First-principles data

an O vacancy with added NH near the interface of amorphous La2O3 on amorphous SiO2, 1.8 Å into the amorphous La2O3 from interface 1; HSE06 (remark: one site in one model; a nearby site is lower; a lower state of another sort isn't counted; not checked against measurements); binding energy of NH at the defect relative to a free NH radical (positive if bound), same charge +1 before and after 3.49 eV
an O vacancy with added NH near the interface of amorphous Al2O3 on β-Ga2O3(-201), 1.1 Å into the amorphous Al2O3 from interface 1; HSE06 (remark: one site in one model; a lower structure may be missing; not checked against measurements); binding energy (positive if bound) relative to a free NH radical (Fermi level at mid-gap of β-Ga2O3) 4.16 eV
an O vacancy with added NH near the interface of orthorhombic Hf0.5Zr0.5O2(100) on amorphous Al2O3, 0.0 Å into the amorphous Al2O3 from interface 1; r2SCAN (remark: one site in one model; a lower structure may be missing; not checked against measurements); binding energy (positive if bound) relative to a free NH radical (Fermi level at mid-gap of orthorhombic Hf0.5Zr0.5O2) 4.01 eV